Q: What does HSE06 hybrid DFT give for PbGe7 (P-4m2, #115) (remark: doubtful: it includes the strain energy of another functional's geometry)?
A: The E_form is 0.1 eV/atom.

Task: estimate the r²SCAN+D3(BJ) result for SbS2 (C2/m, #12) (-3% biaxial strain parallel to (001)).
Answer: longest S–X distance (X = first-shell neighbor) 2.698 Å and perpendicular strain ε⊥ along the (001) normal 4.358 %

Task: estimate the GGA-PBEsol result for palmierite-type Nb2Ba3O8 (+1% equibiaxial strain in (0001), other strain components zero).
Answer: average electron effective mass 0.43 mₑ

Q: What does HSE06 hybrid DFT give for ordered Cs0.5Rb0.5CaP (P4mm, #99)?
A: The calculated band gap Eg is 2.2 eV.